First-principles data

Compound, Symmetry, System, Functional, Remark, Result
Cu2O, Pn-3m, "N on O's site next to Zn on Cu's site, charge 0, atom: Cu with 1 N at 1.82 Å and 1 O at 1.86 Å, 1.8 Å from the defect", PBEsol ΔSCF on r²SCAN geometries, "such values missed their lab check, which had only other elements", "EB(Cu 2p) − EB(Cu 2p, perfect crystal) -0.01 eV"
gallium(III) arsenide, -, "Cu_Ga–B_Ga complex, charge -2, atom: Cu with 4 As at 2.36 to 2.38 Å, part of the defect", HSE06 ΔSCF on r²SCAN geometries, "such values missed their lab check, which had only other elements; one k-point can split like atoms by about 0.3 eV", Cu 2p binding energy minus that of copper substituting for gallium in charge state -2 -0.01 eV